Simulation summary

With DFT (PBE), we obtain for Mg1 O2 Zn1 [P3m1] (-2% strain applied along the [0001] axis) a mean transverse strain of 0.619 %.